Langmuir–Hinshelwood step AlH<sub>2</sub>* + Ti(N(CH<sub>3</sub>)<sub>2</sub>)2Cl<sub>2</sub>* → AlH<sub>2</sub>Cl* + Ti(N(CH<sub>3</sub>)<sub>2</sub>)2Cl* on the Al-terminated Al<sub>3</sub>Ti(110) facet; rev-vdW-DF2 (remark: this method missed its lab check); activation energy relative to the separately adsorbed reactants: 0.52 eV
Cu<sub>65</sub>Al<sub>35</sub> with an amorphous structure, melt-quenched, static structure; LDA + Kubo-Greenwood on PBEsol geometries (remark: the same calculation in r2SCAN missed its lab check on glasses; one sample is partly crystalline; a learned potential made the glass); residual resistivity ρ<sub>0</sub>: 69.0 μΩ cm
gaseous Ta(allyl)Cl4, name: (allyl)tetrachlorotantalum; ωB97X-D3(BJ); smallest Cl-Ta-allyl angle: 87 degrees; largest Cl-Ta-allyl angle: 146 degrees
H-covered Si(001)-2×1 with rebonded SB steps, reaction SiCl2(g) + H* → SiHCl2* (insertion in a surface bond) at a surface Si atom that is rebonded to a step, 4.73 nm² surface cell; rev-vdW-DF2//r2SCAN+rVV10 (remark: not checked against measurements); adsorption energy of the reactant before it reacts (negative values mean binding): -0.65 eV; reaction energy with the separated reactants as the zero of energy, to the product: -1.79 eV
diamond-cubic germanium, substitutional Au atom, 1×10²⁰ cm⁻³ of defects in the -1 charge state, neglecting phonon-carrier scattering; HSE06 (partly with r2SCAN force constants) + T-matrix and Boltzmann transport (remark: the same calculation in r2SCAN missed its lab check on dopants that give free carriers; rough, as its electronic state depends on the k-points; the force constants are rough); lattice thermal conductivity κ<sub>L</sub> at 300 K in the mass-only approximation for defect scattering: 43.1 W/m·K; lattice thermal conductivity κ<sub>L</sub> at 300 K including only the force-constant perturbation of the defect: 26.6 W/m·K
cubic zinc(II) sulfide, substitutional Sn on the Zn site, total magnetization (μB): 1 for q = +1, 0 for q = 0; HSE06; mass-weighted displacement ΔQ between charge states +1 and 0: 5.71 amu^½ Å; peak atomic displacement for the +1/0 charge-state pair: 0.37 Å
Mg + Mn system (two neutral atoms in free space), lowest electronic state found, relative to the separated-atom limit; scalar-relativistic PBE0 (remark: not checked against measurements); interatomic potential at 1 Å: 61.87 eV; interatomic potential at 1.1 Å: 39.99 eV; interatomic potential at 1.2 Å: 26.61 eV; interatomic potential at 1.3 Å: 18.24 eV; interatomic potential at 1.4 Å: 12.85 eV; interatomic potential at 1.5 Å: 9.350 eV
breaking of the Si–O linkage by HF in water for phosphosilicate glass modeled as the SiF<sub>3</sub>-OPO(OH)<sub>2</sub> cluster, 3 additional explicit water molecules, 1 M etchant, associative mechanism; r2SCAN-D4/SMD//B3LYP-D4 (remark: this method missed its lab check); G<sub>rel</sub> of the 3rd intermediate (adduct, T = 25 °C, zero at isolated reactants): -31.4 kJ/mol; Gibbs free energy of TS4 (Si–O cleavage and H transfer) relative to the separated reactants at 25 °C: -35.7 kJ/mol; product-complex free energy at 25 °C, referenced to the free reactants: -40.8 kJ/mol
clean α-Al<sub>2</sub>O<sub>3</sub>(0001) surface, Si atom (bonded to 4 O) of intact adsorbed Si(OEt)4, adsorption density 0.73 nm⁻²; r2SCAN+rVV10; shortest Si–O bond length: 1.61 Å; maximum bond distance r<sub>max</sub>(Si–O): 1.68 Å; z coordinate relative to the highest non-hydrogen atom of the slab without adsorbate: 3.4 Å
the aqueous equilibrium [Co(NH3)5(H2O)]³⁺ ⇌ [Co(NH3)5(OH)]²⁺ + H⁺; DLPNO-CCSD(T)/CBS//B3LYP-D4 plus ωB97M-V/SMD solvation with no outer waters and a literature proton hydration energy (remark: the same calculation in ωB97M-V/SMD missed its lab check; the method's mean absolute error on like measurements is 4.4 log units); pKa (25 °C): 1.7
the aqueous cleavage of the Si-O bond of Si(OH)3-OSiH3 (a cluster model of SiO2) by OH⁻, 3 further explicit waters, etchant at 1 mol/L, associative path; ωB97M-V/SMD//B3LYP-D4 (remark: this method missed its lab check); reactant complex (RC) electronic energy relative to infinitely separated reactants: -92.7 kJ/mol; relative electronic energy of TS1 (Si–O formation and H transfer, separated reactants set to zero): -41.3 kJ/mol; electronic energy of the intermediate (IM, adduct) relative to the separated-reactant asymptote: -84.7 kJ/mol; electronic energy of TS2 (Si-O bond cleavage) relative to the separated reactants: -54.1 kJ/mol; electronic energy change from the isolated reactants to the product complex: -92.3 kJ/mol
Al(CH3) adsorbed on Cu(111); rev-vdW-DF2; smallest bond length between Al of the adsorbate and Cu of the surface: 2.42 Å; r(Al–C) within the adsorbate: 1.95 Å; r(C–H) within the adsorbate: 1.10 Å
a free-standing (112) film of 10 cation layers cut from tetragonal (P42/nmc) HfO2, indexed on a 3.6 × 3.6 × 5.2 Å cell, bare; r2SCAN+rVV10 (remark: this method missed its lab check; the film left that phase as it relaxed, and what it became depends on the search); surface relaxation of the metal-layer spacing d_1,2 compared with the bulk crystal (first layer outermost, mean of both surfaces): -27.7 %; surface relaxation of the metal-layer spacing d_2,3 compared with the bulk crystal (first layer outermost, mean of both surfaces): 22.1 %; surface relaxation of the metal-layer spacing d_3,4 compared with the bulk crystal (first layer outermost, mean of both surfaces): -16.8 %; surface relaxation of the metal-layer spacing d_4,5 compared with the bulk crystal (first layer outermost, mean of both surfaces): 15.7 %; surface relaxation of the metal-layer spacing d_5,6 compared with the bulk crystal (first layer outermost, mean of both surfaces): -14.3 %
Al–Y co-doped polar o-phase Hf<sub>0.5</sub>Zr<sub>0.5</sub>O<sub>2</sub> (Pca2_1) with Al on 3.12% and Y on 3.12% of cation sites, compensated by vacancies on 1.56% of O sites, zero stress, single Hf<sub>15</sub>Zr<sub>15</sub>AlYO<sub>63</sub> SQS, single domain, axis 1 ∥ long axis, axis 3 ∥ P (fluorite reference); r2SCAN+rVV10 (remark: not checked against measurements); piezoelectric coefficient e<sub>33</sub>: -1.48 C/m2; piezoelectric coefficient e<sub>31</sub>: -1.60 C/m2; piezoelectric coefficient e<sub>32</sub>: -1.56 C/m2; piezoelectric coefficient e<sub>15</sub>: -0.19 C/m2; piezoelectric coefficient e<sub>24</sub>: 0.75 C/m2
gas-phase dissociative ionization e⁻ + Mo(C4H6) → Mo⁺ + 1,3-C4H6 + 2 e⁻, ligand: butadiene; B2GP-PLYP-D3(BJ)//ωB97X-D3(BJ) (remark: not checked against measurements; a ground state's spin is unsure); 0 K thermochemical limit for the reaction: 8.39 eV
otherwise clean Si(001)-2×1, reaction SiH2* → SiH* + H* (decomposition of an adsorbed fragment; the group's H moves to a surface Si atom that is bonded to its site) bridging neighbouring atoms of two dimers in one row (Si and Ge), 2.36 nm² cell; r2SCAN+rVV10 (remark: a state with two lone dangling bonds may have a lower, spin-polarized form); difference in zero-point energy between products and reactants (products minus reactants): -0.04 eV